First-principles data

gas-phase reaction Hf(N(CH3)2)3Cp → HfH(N(CH3)2)2Cp + CH3NCH2 / r2SCAN-D4//PBE0-D3(BJ) (remark: not checked against measurements) / reaction enthalpy at 298 K 184.4 kJ/mol